Measurements on In2O3 (Ia-3) at ambient pressure find an electron mass of 0.3 m_e (crystalline).
Q: What does GGA-PBEsol give for indium oxide in C2/m (at a pressure of 4 GPa)?
A: The effective mass of electrons is 0.13 mₑ.

Q: What does BEEF-vdW give for K2LaNb5O15 in P4/mbm (under biaxial strain of -3.6% in the (001) plane, other dimensions fixed)?
A: The effective mass of electrons is 0.72 mₑ.

Q: What does r2SCAN meta-GGA give for Sr3CdSb2O9 in P-3m1?
A: The effective mass of electrons is 0.23 mₑ.

Task: estimate the GGA-PBEsol result for YLu2TaO7 in Cmcm (+1.5% biaxial strain in the (001) plane).
Answer: effective mass of electrons 1.06 mₑ

Q: What does GGA-PBEsol give for Al3B2P5 in I-4m2 (in the Al3B2As5 lattice)?
A: The effective mass of electrons is 0.39 mₑ.

Q: What does r2SCAN+rVV10 give for Si4H8N2S2 in C2/c?
A: The effective mass of electrons is 1.21 mₑ.

Q: What does DFT-LDA give for pentaerythritol (C5H12O4) (at a pressure of 8 GPa)?
A: The effective mass of electrons is 0.81 mₑ.

Q: What does r2SCAN+rVV10 give for In4AlP4As in R3m?
A: The effective mass of electrons is 0.09 mₑ.

Q: What does mBJ give for Tl2PdF3I in Amm2 (remark: doubtful)?
A: The effective mass of electrons is 1.39 mₑ.

Task: estimate the LMBJ result for CaLi4As2 in C2/m (in the CaLi4P2 lattice) (remark: doubtful).
Answer: effective mass of electrons 0.47 mₑ

Q: What does r2SCAN+D3(BJ) give for C11H24Cl6Ga2Te2 in P-1 (remark: doubtful: the cell isn't fully relaxed)?
A: The effective mass of electrons is 2.24 mₑ.

Task: estimate the GGA-PBEsol result for AuNa2AsS4 in Pmn2_1.
Answer: effective mass of electrons 0.87 mₑ

Q: What does GGA-PBEsol give for lead molybdate in I4_1/a (at a pressure of 16 GPa)?
A: The effective mass of electrons is 0.84 mₑ.

Q: What does rVV10 give for C6H18SSi2 in C2/c?
A: The effective mass of electrons is 0.53 mₑ.

Task: estimate the r2SCAN+rVV10 result for YScGaN3 in Imm2.
Answer: effective mass of electrons 0.38 mₑ

Q: What does HSE06+D3(BJ) give for Si2HCl5 in P2_1/c (at a pressure of 1.5 GPa) (remark: doubtful)?
A: The effective mass of electrons is 1.93 mₑ.